First-principles data

crystal  space group  case  method  result
intermetallic CuHf2  #12  -  GGA-PBEsol  formation energy from the elements -0.08 eV per atom
HfTaS3Se  #156  Nb_Hf, 1-in-4 replacement  PBE+D3(BJ)  unit-cell parameter a 3.457 Å; c-axis lattice parameter 11.68 Å; mean distance between the dopant and its 6 nearest neighbours 2.479 Å; volume change per atom -2.312 %